formula	symmetry	method	remark	E_form [eV per atom]	experiment
SnSb7	R-3	PET-MAD-S 1.6 (machine-learned potential)	-	0.1	-
Ba4O15SnZr5	Cmmm	r2SCAN+rVV10	-	-3.4	-
Mn3C (trimanganese carbide)	Pnma	rSCAN	doubtful: it includes the strain energy of another functional's geometry	0.2	formation enthalpy = -15.048 kJ/mol (298 K)
CrFe3O8Zn2	R-3m	PBE+U	-	-1.9	-
WMo5N6	C2/m	DFT-PBE	doubtful: it includes the strain energy of another functional's geometry	-0.4	-
Au2PdPt	P2/m	PET-MAD-S 1.6 (machine-learned potential)	-	0.0	-
CoPt2Si6	P-3m1	PET-OMat-S (machine-learned potential)	-	-0.4	-
Ba3O9PbTa2	P6_3/mmc	DFT-PBE	doubtful: it includes the strain energy of another functional's geometry	-2.7	-